Zr2TaMn3 in P4/mmm by GGA-PBEsol → a-axis length 3.096 Å, cell length c 9.351 Å, mass density 9.787 g/cc, mean nearest-neighbor separation 2.664 Å, minimum first-shell distance around Zr 2.699 Å, distance from zirconium to the furthest atom in its first coordination sphere 2.736 Å
Y2MnZn4Ga3 in P-4m2 by DFT-LDA → magnetization M 0.33 μ_B/atom
Cu2HgSiS2TeSe in P1 by PET-OMAD-S (machine-learned potential) → lowest optical phonon frequency at Γ (imaginary shown as negative) 35.56 1/cm
Cu4Mg2SiGeS8 in Amm2 by SevenNet-l3i5 (machine-learned potential) → average volume per atom 19.3 Å³/atom
TiMoCo3Ga3 in P-4m2 by PET-OMat-S (machine-learned potential) → lowest optical phonon frequency at Γ (imaginary shown as negative) 68.59 1/cm
PtSn4S10 in P-3m1 by r²SCAN+rVV10 → electron effective mass 0.51 m_e
CaLaCuSSe2 in Cmcm by PET-MAD-S 1.6 (machine-learned potential) → GH 26.03 GPa, Hill-averaged Young's modulus 67.00 GPa, VRH Poisson's ratio 0.287, polycrystalline longitudinal elastic wave velocity vl 4.183 km s⁻¹, vt (polycrystal) 2.286 km s⁻¹, Debye temperature from elastic wave velocities 263.0 K
MoPd4 in I4/m by MACE-MPA-0 (machine-learned potential) → GH 78.82 GPa, Hill-averaged Young's modulus 208.2 GPa, elastic stiffness c11 276.0 GPa, elastic stiffness c12 133.0 GPa, elastic stiffness c13 166.3 GPa, elastic stiffness c33 258.1 GPa
wolframite InTaO4 in P2/c, (010) biaxial strain, ε = +1% by mBJ → electron effective mass 1.22 m_e
Pb5CdSe3S3 in P4/mmm by DFT-LDA → heat of formation -0.53 eV per atom
Au2Cu2O3 in I41/amd, at the lattice parameters of Ag2Cu2O3 by r2SCAN meta-GGA → mean nearest-neighbor separation 1.978 Å, average distance from the Au site to its 2 nearest neighbors 2.035 Å
Ti2RuPt3Si4 in P-4m2, at 15 GPa by r2SCAN meta-GGA → density of electronic states g(E) within roughly 0.2 eV on either side of the Fermi level 0.380 states/eV per atom
BiSF in P63mc by r²SCAN+D3(BJ) → electron effective mass 0.56 m_e
In5Te6 in C2/m by DFT-LDA → heat of formation -0.32 eV per atom
ilmenite-type MgGeO3 in R-3, uniaxial strain ∥ [0001]: +1%, transverse dimensions constant by PET-OMAD-S (machine-learned potential) → energy relative to the unstrained structure 0.834 meV per atom, uniaxial stress (+ tensile, − compressive) 2.715 GPa
Sc5HfMn4 in P4/mmm by MGGAC → density of electronic states g(E) within roughly 0.2 eV on either side of the Fermi level 1.009 states/eV per atom, spin polarisation near the Fermi level -15.55 %, max. atomic spin moment ms 3.989 Bohr magnetons